First-principles data

Q: What does ωB97M-V/SMD//B3LYP-D4 with no outer waters give for the aqueous [Ce(NH₃)(H₂O)₈]4+ complex (tricapped trigonal prismatic, singlet)?
A: The intrinsic atomic orbital charge on Ce is 1.54 e, the intrinsic atomic orbital charge on the ammonia ligand is 0.35 e, the mean intrinsic atomic orbital charge per water ligand is 0.26 e and the intrinsic atomic orbital charge on the most positive H is 0.445 e.

Task: estimate the ωB97M-V/SMD//B3LYP-D4 with no outer waters result for the neutral complex [Ce(OH)₃(H₂O)₃] in water (distorted octahedral, doublet).
Answer: intrinsic atomic orbital charge on Ce 1.31 e, mean intrinsic atomic orbital charge per water ligand 0.13 e, mean intrinsic atomic orbital charge per hydroxide ligand -0.56 e, intrinsic atomic orbital charge on the most positive H 0.424 e and spin population on Ce 1.02

Q: What does ωB97M-V/SMD//B3LYP-D4 with no outer waters give for [CeCl(OH)(H₂O)₆]²⁺ in aqueous solution (dodecahedral, singlet)?
A: The intrinsic atomic orbital charge on Ce is 1.32 e, the intrinsic atomic orbital charge on the Cl ligand is -0.44 e, the mean intrinsic atomic orbital charge per water ligand is 0.21 e, the intrinsic atomic orbital charge on the hydroxide ligand is -0.15 e and the intrinsic atomic orbital charge on the most positive H is 0.438 e.

Q: What does ωB97M-V/SMD//B3LYP-D4 with no outer waters give for [CeF₄(OH)(H₂O)]²⁻ in aqueous solution (octahedral, doublet)?
A: The intrinsic atomic orbital charge on Ce is 1.24 e, the mean intrinsic atomic orbital charge per F ligand is -0.68 e, the intrinsic atomic orbital charge on the water ligand is 0.11 e, the intrinsic atomic orbital charge on the hydroxide ligand is -0.62 e, the intrinsic atomic orbital charge on the most positive H is 0.421 e and the spin population on Ce is 1.02.

Task: estimate the ωB97M-V/SMD//B3LYP-D4 with no outer waters result for [Ce(C₂H₅NO₂)(OH)(H₂O)₅]³⁺ dissolved in water (distorted dodecahedral, singlet, ligand bound by 2 carboxyl O, protonated at amine N; ligand, in any protonation state: glycinate).
Answer: intrinsic atomic orbital charge on Ce 1.49 e, intrinsic atomic orbital charge on the glycinate ligand 0.53 e, mean intrinsic atomic orbital charge per water ligand 0.22 e, intrinsic atomic orbital charge on the hydroxide ligand -0.14 e and intrinsic atomic orbital charge on the most positive H 0.440 e

Q: What does ωB97M-V/SMD//B3LYP-D4 with no outer waters give for the aqueous species CeF₃(H₂O)₅⁺ (dodecahedral, singlet)?
A: The intrinsic atomic orbital charge on Ce is 1.42 e, the mean intrinsic atomic orbital charge per F ligand is -0.45 e, the mean intrinsic atomic orbital charge per water ligand is 0.18 e and the intrinsic atomic orbital charge on the most positive H is 0.432 e.

Task: estimate the ωB97M-V/SMD//B3LYP-D4 with no outer waters result for [Ce(NH₂OH)(H₂O)₇]³⁺ dissolved in water (dodecahedral, doublet, ligand bound by 1 O on N, protonated at amine N; ligand, in any protonation state: hydroxylamine).
Answer: intrinsic atomic orbital charge on Ce 1.51 e, intrinsic atomic orbital charge on the NH2OH ligand 0.31 e, mean intrinsic atomic orbital charge per water ligand 0.17 e, intrinsic atomic orbital charge on the most positive H 0.431 e and spin population on Ce 1.01

Q: What does ωB97M-V/SMD//B3LYP-D4 with no outer waters give for [Ce(HO₂)(H₂O)₆]²⁺ in aqueous solution (distorted square antiprismatic, doublet, ligand bound by 1 O and 1 OH, protonated at coordinated O; ligand, in any protonation state: peroxide)?
A: The intrinsic atomic orbital charge on Ce is 1.49 e, the intrinsic atomic orbital charge on the HO2 ligand is -0.47 e, the mean intrinsic atomic orbital charge per water ligand is 0.16 e, the intrinsic atomic orbital charge on the most positive H is 0.430 e and the spin population on Ce is 1.01.

Q: What does ωB97M-V/SMD//B3LYP-D4 with no outer waters give for [Ce(NH₃)(OH)(H₂O)₇]³⁺ dissolved in water (capped square antiprismatic, singlet)?
A: The intrinsic atomic orbital charge on Ce is 1.43 e, the intrinsic atomic orbital charge on the ammonia ligand is 0.29 e, the intrinsic atomic orbital charge on the hydroxide ligand is -0.15 e, the mean intrinsic atomic orbital charge per water ligand is 0.20 e and the intrinsic atomic orbital charge on the most positive H is 0.436 e.